Computed values

Calculations on V$_{O}$-H$_{i}$ in monoclinic ordered Hf$_{0.5}$Zr$_{0.5}$O$_2$ (space group Pc) (polar orthorhombic phase, Hf and Zr in alternate (001) planes, charge -2, spin 1/2, on the O site with 1 Hf and 2 Zr at a mean 2.11 Å, about C1 symmetry, nucleus: Zr with 1 H at 2.10 Å and 6 O at 2.10 to 2.75 Å, 3.17 Å from the atom with the most spin) with DD-PBE0 on HSE06 geometries yield a net spin within the atom's Voronoi cell of 0.270 electrons.
Calculations on SiCH₃* + H* → CH₄* + Si* on NiSi₂ (111), Si-terminated surface with harmonic transition-state theory on RPBE//rev-vdW-DF2 yield a log10 of the forward rate constant in s⁻¹ at 200 °C, per site at unit coverages of -6.2, a log10 of the forward rate constant in s⁻¹ at 300 °C, per site at unit coverages of -2.7, a log10 of the forward rate constant in s⁻¹ at 400 °C, per site at unit coverages of -0.3 and a log10 of the reverse rate constant in s⁻¹ at 300 °C, per site at unit coverages of -6.7.
Calculations on an O atom (bonded to 2 Ga and 1 Zn; 3.29 Å from the defect) at interstitial H (charge +1; as a hydroxyl; nearest metals Ga at 2.4 Å, Ga at 2.4 Å, Zn at 2.4 Å, Ga at 2.7 Å and Zn at 2.9 Å) in a-InGaZnO (In:Ga:Zn = 1:2:1) with HSE06 on r2SCAN geometries (remark: such values missed their lab check; a learned potential made the glass) yield a C_Q (e²qQ/h) of ¹⁷O of -5.55 MHz.
Calculations on the reaction C (second layer) + Si (top layer) → C (top layer) + Si (second layer) (direct exchange between the top two layers; the two bonded atoms swap places directly, with no adatom or vacancy to help) on clean Si(001)-2×1, strained by −3.0% in its plane (2.22 nm² cell) with r2SCAN+rVV10 (remark: not checked against measurements; a bare dimer is flat rather than buckled in some state) yield a forward reaction barrier, E$_a$,fwd of 2.68 eV and a reverse barrier height E$_b$,rev of 2.82 eV.
With non-spin-polarized r2SCAN+rVV10//rev-vdW-DF2 in VASP, we obtain for the reaction AlH2(N(CH3)3)* → AlH(N(CH3)3)* + H* on Al3Ta(110) (remark: the same calculation in rev-vdW-DF2 missed its lab check; these minima needn't be the lowest) an activation barrier of the forward step, referenced to the local minimum just before the saddle point of 0.510 eV and a reverse reaction barrier, E$_b$,rev, from the minimum reached by downhill relaxation from the TS to the product side of 0.020 eV.
Calculations on the cleavage of the Ge–O bond by HCl in water for the GeCl(OH)$_2$-OGeH$_3$ cluster model of GeO$_2$ (microsolvated by 3 additional H2O, c(preassociated etchant) = 1 mol/L, associative path) with r2SCAN-D4/SMD//B3LYP-D4 (remark: this method missed its lab check) yield a G$_{rel}$ of the reactant complex (RC) at 25 °C, with the infinitely separated reactants set to zero of 9.3 kJ mol⁻¹, a Gibbs free energy of the first transition state (Ge-Cl bond formation) relative to the separated reactants at 25 °C of 31.7 kJ mol⁻¹, a Gibbs free energy of the first intermediate (adduct) relative to the separated reactants at 25 °C of 22.1 kJ mol⁻¹, a Gibbs energy ΔG of the 2nd intermediate (addition complex) relative to the infinitely separated reactants at 25 °C of 18.9 kJ mol⁻¹, a Gibbs free energy of TS3 (Ge-O bond cleavage) relative to the separated reactants at 25 °C of 35.6 kJ mol⁻¹ and a relative Gibbs energy of the post-reaction complex (25 °C, separated reactants as zero) of 16.5 kJ mol⁻¹.
With r²SCAN, we obtain for La$_{Al}$ in corundum (aluminum oxide) (q = 0) (remark: such values missed their lab check) an O 1s core-electron binding energy shift ΔCEBE referenced to defect-free bulk (initial-state model, mean of 3 atoms at a distance of 2.1 Å from the defect centre) of -0.38 eV, an O 1s core-electron binding energy shift ΔCEBE referenced to defect-free bulk (initial-state model, mean of 3 atoms at a distance of 2.5 Å from the defect centre) of -0.43 eV, an O 1s core-electron binding energy shift ΔCEBE referenced to defect-free bulk (initial-state model, mean of 3 atoms at a distance of 2.9 Å from the defect centre) of 0.33 eV and an O 1s core-electron binding energy shift ΔCEBE referenced to defect-free bulk (initial-state model, mean of 3 atoms at a distance of 3.1 Å from the defect centre) of 0.17 eV.
With PBE0-D3(BJ)/SMD//B3LYP-D4, we obtain for HF$_2$⁻-mediated Si–N bond breaking in the Si(NHSiH$_3$)(NH$_2$)$_2$-NHSiH$_3$ cluster model of silicon nitride in water (3 additional explicit water molecules, 1 M etchant, associative mechanism) (remark: this method missed its lab check) a G$_{rel}$ of the reactant complex (RC) at 25 °C, with the infinitely separated reactants set to zero of 16.6 kJ mol⁻¹, a Gibbs free energy of the first transition state (Si-F bond formation) relative to the separated reactants at 25 °C of 35.8 kJ mol⁻¹, a Gibbs free energy of the first intermediate (adduct) relative to the separated reactants at 25 °C of -19.7 kJ mol⁻¹, a Gibbs free energy change from the isolated reactants to the second transition state (involving 2 H transfers) at 25 °C of 37.2 kJ mol⁻¹, a Gibbs energy ΔG of the 2nd intermediate (addition complex) relative to the infinitely separated reactants at 25 °C of 36.6 kJ mol⁻¹ and a ΔG(INT3, adduct) vs. separated reactants at 25 °C of 42.5 kJ mol⁻¹.
With RPBE//rev-vdW-DF2, we obtain for the dissociation step *CH$_2$C → *CH$_2$ + *C on the Al-terminated (110) facet of Al$_3$Ti (remark: the saddle has no imaginary mode on a rigid slab) a forward activation barrier from the adsorbed reactant of 1.62 eV.
Calculations on the dissociation of CH$_4$* into CH$_3$* and H* on the Si-terminated TiSi(210) surface (lattice parameters b < c < a) with harmonic transition-state theory on RPBE//rev-vdW-DF2 (remark: the reactant is unbound in this method, so this means little) yield a log10 of the forward rate coefficient in s⁻¹ at 200 °C of -0.2, a log10 of the forward rate coefficient in s⁻¹ at 300 °C of 1.9 and a log10 of the forward rate coefficient in s⁻¹ at 400 °C of 3.4.
With RPBE-D3//r2SCAN+rVV10, we obtain for trisilylamine adsorbed on amorphous SiO2 with 4.1 OH per nm² (associative (non-dissociative) adsorption at 0.69 nm⁻²) (remark: the same calculation in r2SCAN+rVV10 missed its lab check; one small patch, and a learned potential made the glass; the surface is metastable, as it has a lower form) an adsorption energy E$_{ads}$ (negative = exothermic) of -0.66 eV.
With DLPNO-CCSD(T)/CBS//B3LYP-D4 plus ωB97M-V/SMD solvation, we obtain for the aqueous-phase reaction of HF$_2$⁻ with SiH$_2$(OH)-Si(OH)$_3$ (Si cluster model) that breaks the Si-Si bond (3 additional explicit water molecules, 1 M etchant, associative mechanism) (remark: this method missed its lab check; in ωB97M-V/SMD it lies below a neighboring minimum, so is no barrier from that side) a ΔG‡ of TS4 (H transfer) measured from the separated reactants at 25 °C of 66.3 kJ mol⁻¹.
Calculations on a Si dangling bond (backed by two Si and one O) near the interface of HfSiO4 on Si(001) (0.6 Å into the Si from interface 2, the lower (001) face of Si against HfSiO4, total charge 0, reaction: Si• + H2 → Si-H + H) with r²SCAN (remark: one path at one site in one model; the released atom ends up bonded, not free; only H's modes are counted; the same calculation in HSE06 missed its lab check) yield a zero-point energy contribution to the forward reaction barrier for hydrogen (¹H) of -0.115 eV, a zero-point correction to the forward migration or reaction barrier for ²H of -0.082 eV, a zero-point energy correction to the reverse barrier for hydrogen of -0.164 eV, a zero-point contribution to the barrier of the back reaction with deuterium of -0.116 eV, a zero-point energy of the products minus that of the reactants, with hydrogen of 0.049 eV and a zero-point vibrational energy (ZPVE) correction to the energy of reaction, deuterium case of 0.035 eV.
With scalar-relativistic ωB97M-V, we obtain for a single gas-phase pair of neutral S and Hf atoms (lowest electronic state found, relative to the separated-atom limit) (remark: not checked against measurements; lacks spin-orbit coupling, which matters here) an interaction energy at a separation of 1.5 Å of 9.866 eV, an interaction energy at a separation of 1.6 Å of 3.703 eV, an interaction energy at a separation of 1.8 Å of -3.125 eV and an interaction energy at a separation of 2 Å of -5.670 eV.
Calculations on N2H4 adsorbed on Rh(111) with detailed balance with unit sticking on r2SCAN+rVV10//rev-vdW-DF2 (remark: the same calculation in rev-vdW-DF2 missed its lab check on binding energies; the slab's lower magnetic state isn't used) yield a common logarithm of the desorption rate coefficient k$_{des}$ in s⁻¹ at 200 °C of -1.0, a common logarithm of the desorption rate coefficient k$_{des}$ in s⁻¹ at 300 °C of 2.1 and a common logarithm of the desorption rate coefficient k$_{des}$ in s⁻¹ at 400 °C of 4.2.
With r2SCAN+rVV10, we obtain for Ca-Si co-doped wurtzite AlN with 8.33% Ca and 8.33% Si on the cation sites ((0001) film, ε$_{xx}$ = ε$_{yy}$ = +3%, single SQS cell (Al$_{40}$Ca$_4$Si$_4$N$_{48}$)) (remark: this method missed its lab check) a thickness-mode electromechanical coupling coefficient kt² of 15.5 %.